Computed values

HSE predicts that Cs2K2BeSb2 (R-3m) has a calculated smallest direct gap of 1.511 eV.
PET-OMat-S (machine-learned potential) gives GeSiC (Imm2) a volume of 14.5 Å³ per atom.
GGA-PBEsol gives OsGaIn (I4mm) a bulk modulus of 157 GPa.
r²SCAN predicts that 3R-TaSe2 (strained +3% in shear between [1-100] and [11-20]) has a density of states within about 0.2 eV of the Fermi level of 0.758 states/eV per atom and a mean Fermi velocity of 2.753 10⁵ m/s.